First-principles data

Within r²SCAN, an In atom (bonded to 5 O; 3.60 Å from the defect) at an O vacancy holding one H (charge -1; as H on metal; the missing O was bonded to 2 Ga and 1 Zn; nearest metals Ga at 1.4 Å, Ga at 2.1 Å, Zn at 2.6 Å, Ga at 2.9 Å and Ga at 3.1 Å) in amorphous indium gallium zinc oxide with an atomic ratio of In:Ga:Zn = 1:2:1 (remark: such values missed their lab check, which had only other elements; a learned potential made the glass; it may ionize in a larger cell; metals trap two of the electrons, and in HSE06 such forms are almost never as stable as charge +1) is found to have a ¹¹⁵In quadrupolar coupling constant C_Q of -95 MHz and an EFG asymmetry parameter η of 0.89.